Computed values

Crystal	Symmetry	System	Method	Theoretical E<sub>g</sub> [eV]
NbHfLaN<sub>3</sub>(100)	P2<sub>1</sub>/m	5.6 Å film	vdW-DF-C09	0.00
ZnAuAg3	Cm	-	DFT-r2SCAN	0.00